Task: estimate the transition-state theory on ωB97M-V//r2SCAN+rVV10 result for the reaction O-H* + HfCl4 → O-HfCl3* + HCl at a full inhibitor layer of butyl(dimethylamino)dimethylsilane (bound by SiMe2(nBu)(NMe2) + H* → SiC6H15* + C2H7N; 2.5 per nm²), less one molecule per cell, on amorphous HfO₂ with 6.7 OH per 100 Å² of surface (in-plane cell area 1.19 nm², pressure of the gas 10 Pa) (remark: not checked against measurements; one patch of a glass that a learned potential made; with estimated vibrations).
Answer: log10(net TOF / s⁻¹) at 150 °C, without competing reactions -0.9, log10(net TOF / s⁻¹) at 250 °C, without competing reactions 1.8 and log10(net TOF / s⁻¹) at 350 °C, without competing reactions 3.4